Calculated properties

r2SCAN gives B bound to the N vacancy in hexagonal AlTi₂N [P6₃/mmc] (B next to 6 Ti) a Bader charge on B of -1.86 e and a B Bader volume of 13.3 Å3.
r2SCAN predicts that Si_B–N_B in h-BN [P6₃/mmc] (at the measured lattice, charge +1) has a QTAIM charge of a single B atom 3.7 Å away from the defect centre of 2.22 e, a QTAIM charge of a single B atom 3.8 Å away from the defect centre of 2.22 e and a QTAIM charge of a single B atom 3.9 Å away from the defect centre of 2.21 e.